Computed values

crystal  space group  system  functional  result
AuCaZn2  Cmcm, No. 63  -  PET-MAD-S 1.6 (machine-learned potential)  volume 19 Å³/atom
Cs2F5In  P4/mmm, No. 123  Va_F^{×} defect (5-fold site), 32-atom cell  GGA-PBEsol  calculated widest gap near the Fermi level 3.409 eV; calculated gap between filled and empty levels 0.649 eV